Calculated properties

With DFT (r2SCAN), we obtain for Hf4SnGe (P4/mcc) a lattice parameter along the a axis of 6.739 Å, a lattice constant c of 5.452 Å, a density ρ of 12.14 g/cm³, an average nearest-neighbor distance of 2.794 Å and a closest atom–atom distance of 2.726 Å.